Calculated properties

Q: What does LDA give for a neutral Zr-on-Pt antisite (next to 6 Al and 3 Zr) in ZrPtAl (space group P-62c) (36-atom cell) (remark: doubtful: the average over energy may be far from the value at the Fermi level itself, and can even change the other way)?
A: The average DOS within approximately ±0.4 eV of the Fermi level is 0.545 states/eV per atom.

Q: What does HSE03+SOC give for TiSi2 (space group P3212)?
A: The average DOS within approximately ±0.4 eV of the Fermi level is 0.335 states/eV per atom.

Task: estimate the HSE06 result for Li substituting for Ni (site 2 of 2) in CoNi3Al4 (space group Pmmm) (1 in 12) (remark: doubtful: the cells may be in different spin or electronic states, so their differences needn't come from the stated change).
Answer: average DOS within approximately ±0.4 eV of the Fermi level 0.225 states/eV per atom and total magnetic moment per cell 7.831 μ_B

Q: What does r2SCAN+SOC give for tetragonal Pd5Au2Cu (space group I4/mmm, tetragonal)?
A: The average DOS within approximately ±0.4 eV of the Fermi level is 0.969 states/eV per atom.

Q: What does r2SCAN give for orthorhombic Fe5SbAs3 (space group Imm2, orthorhombic)?
A: The average DOS within approximately ±0.4 eV of the Fermi level is 0.644 states/eV per atom, the degree of spin polarisation around EF is -38.17 %, the maximum site-projected spin moment is 2.841 μ_B and the formation energy referenced to the Imm2 phases of Fe5Sb4 and Fe5As4 is 20.51 meV/atom.

Q: What does HSE06 give for a substitutional Ge impurity at the Sn site (GeSn) in NiAs-type PtSn (space group P63/mmc, hexagonal) (x_Ge = 6.25%)?
A: The average DOS within approximately ±0.4 eV of the Fermi level is 0.279 states/eV per atom.

Q: What does rMS-RPBEl give for a substitutional Si impurity at the Al site (SiAl) in hexagonal Hf2PdAl3 (space group P63/mmc, hexagonal) (1 in every 18 substituted)?
A: The average DOS within approximately ±0.4 eV of the Fermi level is 0.760 states/eV per atom.

Task: estimate the r2SCAN+SOC result for a neutral Pt vacancy (site 1 of 3) in Mg4YPt5 (space group P4/mmm) (40-atom cell).
Answer: average DOS within approximately ±0.4 eV of the Fermi level 0.320 states/eV per atom

Q: What does LDA give for a substitutional P impurity at the S site (PS) (next to 1 Ag and 3 In) in orthorhombic silver indium sulfide (space group Pmn21, orthorhombic) (1 in every 16 substituted)?
A: The average DOS within approximately ±0.4 eV of the Fermi level is 0.140 states/eV per atom.

Task: estimate the r2SCAN result for a substitutional Mo impurity at the Mn site (MoMn) (next to 7 Al and 5 Mn) in gamma2-Mn5Al8 (1 in every 10 substituted) (remark: doubtful).
Answer: average DOS within approximately ±0.4 eV of the Fermi level 0.524 states/eV per atom, degree of spin polarisation around EF -29.94 %, total magnetic moment per cell 18.87 μ_B and maximum site-projected spin moment 3.478 μ_B

Task: estimate the HSE03 result for a neutral Ge-on-Si antisite defect (GeSi) in tetragonal ordered ZrCuGe0.5Si0.5P (space group P-4m2, tetragonal) (simulation box of 32 atoms).
Answer: average DOS within approximately ±0.4 eV of the Fermi level 0.125 states/eV per atom

Q: What does r2SCAN give for a substitutional Si impurity at the Sb site (SiSb) in hexagonal Zr5GeSb3 (space group P63/mcm, hexagonal) (1 in every 12 substituted)?
A: The average DOS within approximately ±0.4 eV of the Fermi level is 0.437 states/eV per atom.

Task: estimate the HSE06 result for a neutral missing Nb atom (VNb) (site 5 of 5) in monoclinic ordered Ta0.125Nb0.875As0.125P0.875 (space group P2, monoclinic) (simulation box of 32 atoms).
Answer: average DOS within approximately ±0.4 eV of the Fermi level 0.303 states/eV per atom

Task: estimate the BEEF-vdW result for hexagonal Ti5Sn3 (space group P63/mcm, hexagonal).
Answer: average DOS within approximately ±0.4 eV of the Fermi level 0.962 states/eV per atom

Q: What does SOGGA give for a neutral missing vanadium atom (Va_V) (site 3 of 7) in orthorhombic V15Co (space group Cmmm, orthorhombic) (simulation box of 32 atoms)?
A: The average DOS within approximately ±0.4 eV of the Fermi level is 1.405 states/eV per atom.

Q: What does r2SCAN give for a neutral Se vacancy (3-fold site) in Mo6SnSe8 (space group R-3) (30-atom cell)?
A: The average DOS within approximately ±0.4 eV of the Fermi level is 0.446 states/eV per atom.